According to PET-MAD-S 1.6 (machine-learned potential), Fr2HgF2Cl2 (I4/mmm) has a polycrystalline shear modulus in the Voigt-Reuss-Hill approximation of 17.70 GPa, an E_VRH of 44.44 GPa, a C11 of 41.09 GPa, a C12 of 27.04 GPa, a C13 of 17.28 GPa and a C33 of 69.79 GPa.

At the DFT (r2SCAN) level, the (111) facet of cubic Ra2Sn (Fm-3m) (19.6 Å thin film) shows an ionization potential (IP) of 2.04 eV.

At the DFT-PBEsol level, the point defect V_Cs^{0} (8-fold site) in triclinic Cs3CuF6 (P-1) (30-site supercell, all Δμ = 0 relative to the elemental phases) shows a defect formation energy of 4.79 eV.

At the hybrid DFT (HSE06) level, the point defect V_F^{0} (site 3 of 4) in monoclinic TlInTiF6 (Cm) (cell size N_atoms = 36) shows a calculated max. energy gap near E_F of 2.219 eV, a calculated ε(lowest unoccupied) − ε(highest occupied) of 0.843 eV, a total spin moment m_s of the cell of 1 μ_B and a maximum local spin moment of 0.715 μ_B.